DFT results

Compound; System; Functional; Remark; Result
amorphous InGaZnO4 (cooled at 270 K/ps); "O atom (bonded to 2 In and 2 Zn; 3.37 Å from the defect) at an O vacancy holding one H (charge +1; as H on metal; the missing O was bonded to 2 In and 1 Zn; nearest metals Zn at 1.9 Å, In at 2.1 Å, In at 2.3 Å, Ga at 3.2 Å and Ga at 3.3 Å)"; HSE06 on r2SCAN geometries; "such values missed their lab check; a learned potential made the glass"; quadrupole coupling C_Q of ¹⁷O 3.09 MHz
amorphous indium gallium zinc oxide with an atomic ratio of In:Ga:Zn = 2:1:1; "O atom (neighbours In at 2.05 Å (which has 4 O), Ga at 2.07 Å (5 O), In at 2.14 Å (5 O), In at 2.40 Å (6 O); 3.67 Å from the defect) at an O vacancy holding two H (charge 0; as two H on metals; the missing O was bonded to 4 In; nearest metals In at 1.9 Å, In at 2.4 Å, In at 2.6 Å, In at 3.5 Å and In at 3.6 Å)"; LAK on r2SCAN geometries; "such values missed their lab check; a learned potential made the glass; includes a lasting rearrangement of the glass"; "quadrupole coupling C_Q of ¹⁷O -2.46 MHz; field-gradient asymmetry η 0.60"
amorphous Ga-Zn-O with Ga:Zn = 1:2; "O atom (bonded to 2 Ga and 1 Zn; 3.54 Å from the defect) at interstitial H (charge +1; as a hydroxyl; nearest metals Ga at 2.4 Å, Zn at 2.4 Å, Zn at 2.4 Å, Zn at 2.7 Å and Zn at 2.9 Å)"; HSE06 on r2SCAN geometries; "such values missed their lab check; a learned potential made the glass; includes a lasting rearrangement of the glass"; quadrupole coupling C_Q of ¹⁷O 4.78 MHz
amorphous In-Zn oxide (In:Zn = 1:3); "O atom (bonded to 3 Zn; to 5 Zn without the defect; 2.96 Å from the defect) at interstitial H (charge +1; as a hydroxyl; nearest metals Zn at 2.4 Å, Zn at 2.5 Å, Zn at 2.6 Å, In at 2.7 Å and Zn at 2.8 Å)"; HSE06 on r2SCAN geometries; "such values missed their lab check; a learned potential made the glass; includes a lasting rearrangement of the glass"; quadrupole coupling C_Q of ¹⁷O -4.77 MHz